| Crystal | Space group | Case | Theory | Bader charge of Zn (in the lowest state) [e] | Magnetic moment of Zn (in the lowest state) [μB] | Relaxation volume (in the lowest state) [Å³] | Shortest Zn-Si distance (in the lowest state) [Å] | Shortest Zn-Co distance (in the lowest state) [Å] |
|---|---|---|---|---|---|---|---|---|
| cubic cobalt disilicide (CoSi$_2$) | Fm$\bar{3}$m, #225 | interstitial Zn (Zn$_\text{i}$) diffusion | r²SCAN | -0.34 | 0 | 10.4 | 2.43 | 2.49 |